* short-circuited SrRuO₃/PbTiO₃/SrRuO₃ (001) capacitor with a tetragonal P4mm film and RuO₂-terminated electrodes, 17 cation planes thick, ending in PbO, cubic perovskite SrRuO3 strained to fit the film, abrupt single-domain model, with Ba in place of all the outermost cations at its top interface, polarized away from the top interface, planes counted from the interface that the polarization points away from: r2SCAN+rVV10 (remark: not checked against measurements) mean cation Bader charge in cation plane 13 1.44 e, mean cation Bader charge in cation plane 14 2.31 e, mean cation Bader charge in cation plane 15 1.43 e, mean cation Bader charge in cation plane 16 2.30 e, mean cation Bader charge in cation plane 17 1.44 e